Calculated properties

formula & functional & remark & result \\
\hline
reaction SnCl$_{2}$(g) + SiH$_{4}$(g) → Sn(SiH$_{3}$)Cl(g) + HCl(g) & PBE0-D3(BJ)//ωB97X-D3(BJ) & not checked against measurements & heat of reaction ΔH at 298 K 125.8 kJ/mol \\
ligand redistribution SiHCl$_{3}$(g) + AlI$_{3}$(g) → SiHCl$_{2}$I(g) + AlClI$_{2}$(g) & ωB97M-V//ωB97X-D3(BJ) & not checked against measurements & heat of reaction ΔH at 298 K 9.6 kJ/mol; ΔG$_{rxn}$ (100 °C, 1 bar) 1.3 kJ/mol; ΔG$_{rxn}$ (200 °C, 1 bar) -1.1 kJ/mol; ΔG$_{rxn}$ (300 °C, 1 bar) -3.6 kJ/mol; ΔG$_{rxn}$ (400 °C, 1 bar) -6.1 kJ/mol \\
the gas-phase reaction Ba(NEtMe)2 → BaH(NEtMe) + MeN=CHMe & ωB97M-V//PBE0-D3(BJ) & not checked against measurements & heat of reaction at 298 K (ΔH, negative if exothermic) 150.4 kJ/mol; Gibbs free energy of reaction at 298 K and 1 bar 98 kJ/mol; Gibbs free energy of reaction at 500 K and 1 bar 59 kJ/mol; Gibbs free energy of reaction at 700 K and 1 bar 20 kJ/mol \\
homogeneous gas reaction in which PtCl2(CO) oxidatively adds SiH4 to afford PtH(SiH3)Cl2(CO) & PBE0-D3(BJ)//ωB97X-D3(BJ) & the same calculation in ωB97M-V missed its lab check on transition metals' reaction enthalpies; a species has a lower, rearranged form; the bond is only partly broken in the product & heat of reaction ΔH at 298 K -128.3 kJ/mol \\